Simulation summary

With r²SCAN, we obtain for Ga₂BN₃ (Imm2, no. 44) (external pressure of 7.5 GPa) (remark: without LO-TO splitting) a highest zone-center phonon frequency of 937 cm-1.
With PBEsol, we obtain for VCuSn₂ (P4/mmm, no. 123) (remark: not the ground state; doubtful; without LO-TO splitting) a highest zone-center phonon frequency of 226 cm-1.
Calculations on VCu₃ (P6₃/mmc, no. 194) with PET-OMat-S (machine-learned potential) (remark: not the ground state; without LO-TO splitting) yield a highest zone-center phonon frequency of 252 cm-1.
With PET-MAD-S 1.6 (machine-learned potential), we obtain for Zn₃NbAu₄ (P4/mmm, no. 123) (remark: without LO-TO splitting) a highest zone-center phonon frequency of 180 cm-1.